monoclinic HfO2, Al_Hf–W_Hf complex, charge 0, spin 1/2, about C1 symmetry, nucleus: Hf with 7 O at 2.03 to 2.31 Å, 3.49 Å from the atom with the most spin by DD-PBE0 on HSE06 geometries => local spin population from Voronoi analysis 0.003 electrons
4H-SiC (P63mc), B on C's site next to Mg on Si's site, 4H polytype, charge 0, spin 1/2, on the hexagonal site of Si and the quasi-cubic site of C, about C1 symmetry, nucleus: C with 4 Si at 1.88 to 1.89 Å, 2.9 Å from the atom with the most spin by r²SCAN on HSE06 geometries (remark: this charge is never the stable one) => local spin population from Voronoi analysis 0.057 electrons